Computed values

According to LAK on r2SCAN geometries, a Zn atom (bonded to 4 O; 3.43 Å from the defect) at an O vacancy holding one H (charge +1; as H on metal; the missing O was bonded to 1 Ga and 3 Zn; nearest metals Ga at 1.9 Å, Zn at 2.1 Å, Zn at 2.7 Å, Zn at 3.3 Å and Zn at 3.4 Å) in low-density amorphous InGaZnO$_{4}$ (5.53 g/cm³) (remark: such values missed their lab check; a learned potential made the glass; the sign means little, as η is near 1) has an electric quadrupole interaction constant C_Q(⁶⁷Zn) of -25.3 MHz.